Calculated properties

With PET-OMat-S (machine-learned potential), we obtain for the (010) surface plane of NiSn<sub>2</sub> in Pnma, orthorhombic (slab thickness = 4.0 Å) a surface energy of 0.7 J m⁻².
Calculations on Ru substituting for Co in FeCoNiGa in I-4m2 (1 in 8) with DFT (PBEsol) yield a substitution energy E<sub>sub</sub> of 0.3 eV.
With PET-OMat-S+D3(BJ) (machine-learned potential), we obtain for a Sn<sub>Ga</sub> center (site 1 of 5) in Ga<sub>5</sub>AlP<sub>3</sub>As<sub>3</sub> in P3m1, trigonal (1 of 15 replaced) a substitution energy E<sub>sub</sub> of 1.0 eV.
With HSE06 hybrid DFT, we obtain for a neutral Va<sub>Y</sub> center (11-fold site) in Y<sub>6</sub>NiSb<sub>2</sub> in P-62m, hexagonal (cell size N<sub>atoms</sub> = 27) an electronic density of states near the Fermi level (within about 0.4 eV) of 0.575 states/eV per atom, a spin polarization near E<sub>F</sub> of 16.85 % and a largest on-site spin moment of 0.450 μB.
Calculations on Sc<sub>4</sub>P<sub>2</sub>SbAsO<sub>16</sub> in Immm, orthorhombic with HSE06 hybrid DFT yield a crystal density of 4.666 g cm⁻³, an avg. NN distance r<sub>NN</sub> of 1.805 angstrom, a length of lattice vector a of 6.343 angstrom, a unit-cell edge length b of 6.675 angstrom, a c of 11.68 angstrom and an average distance from Sb to its 6 nearest neighbors of 1.992 angstrom.
With HSE06 hybrid DFT, we obtain for the (11-20) surface plane of V<sub>2</sub>Ru in P-3m1, trigonal (slab thickness = 8.4 Å) (remark: doubtful: it includes the strain energy of another functional's geometry) a surface energy of 3.2 J m⁻².
Calculations on a Cd<sub>Cu</sub> center (next to 4 Cu, 2 Fe and 8 Hf) in Hf<sub>4</sub>FeCu<sub>3</sub> in Pmmm, orthorhombic (1 of 12 replaced) with rev-vdW-DF2 (remark: doubtful: the cells may differ in a second way, such as a distortion that only some of them made, so their differences needn't come from the stated change) yield an electronic density of states near the Fermi level (within about 0.4 eV) of 0.778 states/eV per atom.
With DFT (PBEsol), we obtain for RhAuSn<sub>2</sub> in P-3m1, trigonal a bulk modulus B of 123 GPa.
Calculations on SrCuZnGe<sub>2</sub> in P4/nmm, tetragonal with r2SCAN+SOC yield a calculated band gap E<sub>g</sub> of 0.0 eV.
With DFT (PBEsol), we obtain for the (010) surface plane of ordered Cd<sub>0.8</sub>Zn<sub>0.2</sub>S in Imm2, orthorhombic (slab thickness = 10.2 Å) an electron affinity of 4.3 eV.
Calculations on hcp Y in P63/mmc with r2SCAN meta-GGA yield an electronic density of states near the Fermi level (within about 0.4 eV) of 1.643 states/eV per atom.
Calculations on a Ta<sub>Ti</sub> center in LiNbO3-type ZnTiO<sub>3</sub> (1 of 14 replaced) with BEEF-vdW yield a net spin magnetisation per cell of 0.999 μB and a largest on-site spin moment of 0.139 μB.
Calculations on the (001) surface plane of Rb<sub>2</sub>TcBr<sub>2</sub>I<sub>4</sub> in C2/m, monoclinic (slab thickness = 12.6 Å) with MS-B86bl yield an electronic density of states near the Fermi level (within about 0.2 eV) of 1.388 states/eV per atom.
With mTASK, we obtain for a Ti<sub>Zr</sub> center in Zr<sub>2</sub>V<sub>3</sub>Mn in R-3m, rhombohedral (1 of 8 replaced) an electronic density of states near the Fermi level (within about 0.4 eV) of 0.957 states/eV per atom.
With HISS, we obtain for the (100) surface plane of Al<sub>6</sub>PAs<sub>5</sub> in C2, monoclinic (slab thickness = 17.9 Å) a calculated smallest direct gap of 1.936 eV.
With LAK, we obtain for Ba3GeO in I4/mcm (remark: doubtful: it includes the strain energy of another functional's geometry) an E<sub>f</sub> of -1.4 eV/atom.
Calculations on a neutral Pt-on-Te antisite (site 2 of 2) in Pt2Se3Te in P3m1 (36-atom cell, from the pure elements) with BEEF-vdW (remark: doubtful: it includes the strain energy of another functional's geometry) yield a formation enthalpy of 0.5 eV.
Calculations on a neutral Hf vacancy (site 1 of 2) in Hf4NbC5 in C2/m (30-atom cell) with r2SCAN meta-GGA yield an electronic density of states near the Fermi level (within about 0.4 eV) of 0.317 states/eV per atom.
Calculations on Cs6Tl3Ti3Br16Cl2 in I4mm (far pair) with PET-OMat-S (machine-learned potential) yield a binding energy E<sub>b</sub> of the defect pair (negative for attraction) of -0.003 eV.
With HSE06 hybrid DFT, we obtain for a Ga<sub>Al</sub> center (next to 6 Al and 6 Ti) in Ti<sub>2</sub>Al<sub>3</sub> in P4/m, tetragonal (1 of 24 replaced) an electronic density of states near the Fermi level (within about 0.4 eV) of 0.420 states/eV per atom.
With r2SCAN meta-GGA, we obtain for the (100) surface plane of HfZr<sub>2</sub>Ga<sub>2</sub> in P4/mbm, tetragonal (slab thickness = 10.8 Å) a surface energy of 2.2 J m⁻².
With DFT (PBEsol), we obtain for a (101) film of ZrRh5Al4 (about 9 Å thick (on the ordered crystal's own axes), with Ga for the outermost Al) a workfunction of 4.0 eV.
Calculations on YBiO<sub>2</sub>Se in Cmcm, orthorhombic with DFT-LDA yield a directionally averaged hole effective mass (harmonic mean) of 0.583 m_e.
Calculations on the (001) surface plane of LaRhIn<sub>2</sub> in Cmcm, orthorhombic (slab thickness = 4.0 Å) with r2SCAN meta-GGA (remark: doubtful) yield an electronic density of states near the Fermi level (within about 0.2 eV) of 1.478 states/eV per atom.